Simulation summary

MACE-MPA-0 (machine-learned potential) gives AgPtCu in P4/nmm a softest optical mode frequency at q = 0 (negative if unstable) of 56.66 cm-1.

rVV10 gives ordered WS1.5Te0.5 in #6 a softest optical mode frequency at q = 0 (negative if unstable) of 104.4 cm-1.

rVV10 predicts that HfS2Se2Sn in #156 (at the lattice parameters of SnPtS2Se2) has a softest optical mode frequency at q = 0 (negative if unstable) of 22.30 cm-1.

GGA-PBEsol gives HgNbRh2 in #139 (+2% isotropic strain within the (001) plane) a softest optical mode frequency at q = 0 (negative if unstable) of 97.80 cm-1.

PET-MAD-S 1.6 (machine-learned potential) predicts that Ag2As2LaSr in #164 (at the lattice parameters of SrLaAg2Sb2) has a softest optical mode frequency at q = 0 (negative if unstable) of 54.60 cm-1.

HSE predicts that CdNbPd2 in #123 has a softest optical mode frequency at q = 0 (negative if unstable) of 99.18 cm-1.

GGA-PBEsol predicts that AlLa2Y in P4/mmm has a softest optical mode frequency at q = 0 (negative if unstable) of -27.78 cm-1.

HSE gives ZnPd2Cu in Fm-3m (on the lattice of MgPd2Cu) a softest optical mode frequency at q = 0 (negative if unstable) of 135.9 cm-1.

SevenNet-l3i5 (machine-learned potential) predicts that As3CdGeIn2Sb in #8 (-0.75% uniaxial strain parallel to [010]) has a softest optical mode frequency at q = 0 (negative if unstable) of 46.90 cm-1.

GGA-PBEsol gives Co4HfSi4Ti in #65 a softest optical mode frequency at q = 0 (negative if unstable) of 115.8 cm-1, a total EPC strength λ of 0.239 and an average distance an electron travels between collisions at 300 K of 8.020 nm.

PET-MAD-S 1.6 (machine-learned potential) gives Cu2InGaTe4 in I-42m (+1.5% biaxial strain in the (001) plane, other dimensions held) a softest optical mode frequency at q = 0 (negative if unstable) of 54.48 cm-1.

GGA-PBEsol gives CGeNbTi in #187 a softest optical mode frequency at q = 0 (negative if unstable) of 95.84 cm-1, a phonon-limited basal-plane resistivity at 300 K of 23.69 μΩ-cm, a c-axis ρ_e-ph at 300 K of 47.23 μΩ-cm, a total EPC strength λ of 0.598 and an average distance an electron travels between collisions at 300 K of 4.405 nm.

PET-MAD-S 1.6 (machine-learned potential) gives As4Ga3In2Sb in #119 a softest optical mode frequency at q = 0 (negative if unstable) of 35.72 cm-1, a directionally averaged lattice thermal conductivity κ_L at 300 K of 10.15 W m-1 K-1, a 300 K lattice thermal conductivity (LTC) transverse to the c axis of 12.41 W m-1 K-1 and a directionally averaged lattice thermal conductivity at 300 K without isotope scattering of 10.26 W m-1 K-1.

r2SCAN+rVV10 gives HfS2Te2Zr in #164 a softest optical mode frequency at q = 0 (negative if unstable) of 25.55 cm-1.

HSE predicts that Ru2Si in #139 (at the lattice parameters of Pt2Si) has a softest optical mode frequency at q = 0 (negative if unstable) of 113.6 cm-1.

HSE gives Pt3Ti in #139 a softest optical mode frequency at q = 0 (negative if unstable) of 103.2 cm-1.

GGA-PBEsol gives ordered CdS0.6Se0.4 in #119 a softest optical mode frequency at q = 0 (negative if unstable) of 35.48 cm-1.

GGA-PBEsol gives BaCa2OSb2Sr in #107 (-2.4% isotropic strain within the (001) plane) a softest optical mode frequency at q = 0 (negative if unstable) of 63.66 cm-1.

HSE predicts that MgNb2Ni3 in #123 (ε_biax = +1.6% in the (001) plane, all other strains zero) has a softest optical mode frequency at q = 0 (negative if unstable) of 89.88 cm-1.

HSE12 predicts that Co3MoTi4 in #123 has a softest optical mode frequency at q = 0 (negative if unstable) of 71.71 cm-1.

r²SCAN gives AlInMgO4 in #160 (+2% uniaxial strain parallel to [0001]) a softest optical mode frequency at q = 0 (negative if unstable) of 122.7 cm-1, a directionally averaged lattice thermal conductivity κ_L at 300 K of 26.62 W m-1 K-1, a 300 K lattice thermal conductivity (LTC) transverse to the c axis of 30.65 W m-1 K-1, a c-axis lattice thermal conductivity at 300 K of 18.57 W m-1 K-1 and a directionally averaged lattice thermal conductivity at 300 K without isotope scattering of 26.81 W m-1 K-1.

MACE-MPA-0 (machine-learned potential) gives AlCuRh2 in #123 a softest optical mode frequency at q = 0 (negative if unstable) of 94.45 cm-1.

GGA-PBEsol predicts that AgPdPtZn in #139 has a softest optical mode frequency at q = 0 (negative if unstable) of 90.34 cm-1.

r²SCAN predicts that AlHfIrOs in #216 has a softest optical mode frequency at q = 0 (negative if unstable) of 177.6 cm-1, a directionally averaged lattice thermal conductivity κ_L at 300 K of 26.12 W m-1 K-1 and a directionally averaged lattice thermal conductivity at 300 K without isotope scattering of 26.70 W m-1 K-1.

r²SCAN gives Bi2KMg4Sb in #123 a softest optical mode frequency at q = 0 (negative if unstable) of 42.84 cm-1.

r2SCAN+D3(BJ) gives HfS3Se3Sn2 in #146 (at the lattice parameters of TiSn2S3Se3) a softest optical mode frequency at q = 0 (negative if unstable) of 58.93 cm-1.

r²SCAN predicts that AlAsO6Sr2 in #225 (-1% uniaxial strain parallel to [111]) has a softest optical mode frequency at q = 0 (negative if unstable) of 124.2 cm-1, a mean electronic dielectric constant ε_∞ of 3.780, a direction-averaged n(0) of 1.944 and a birefringence n_∥ − n_⊥ relative to the optic axis of -0.004.

Stillinger-Weber (force field) predicts that HgTe in F-43m (-3% biaxial strain in the (001) plane) has a softest optical mode frequency at q = 0 (negative if unstable) of 172.2 cm-1.

Stillinger-Weber (force field) predicts that CdHg5S2Se4 in #1 has a softest optical mode frequency at q = 0 (negative if unstable) of 51.59 cm-1.

HSE predicts that B2Cr3V in #42 has a softest optical mode frequency at q = 0 (negative if unstable) of -149.7 cm-1.

r²SCAN gives Ga2O5Zn2 in #160 (-1.5% isotropic strain within the (10-10) plane) a softest optical mode frequency at q = 0 (negative if unstable) of 61.38 cm-1.

r²SCAN gives AlHfIr2Y in #119 (at the lattice parameters of YTiIr2Al) a softest optical mode frequency at q = 0 (negative if unstable) of 101.7 cm-1.